First-principles data

Calculations on ScInN2 (R-3m) with LDA yield a bulk modulus B of 210 GPa.
With PET-OMAD-S+D3(BJ) (machine-learned potential), we obtain for Bi2TeSe (P3m1) a bulk modulus B of 48 GPa.
Calculations on InAl2As2Sb (Imm2) with PET-OMAD-S (machine-learned potential) yield a bulk modulus B of 56 GPa.
Calculations on Fe4CoPt5 (P4/mmm) with PET-OMat-S (machine-learned potential) yield a bulk modulus B of 193 GPa.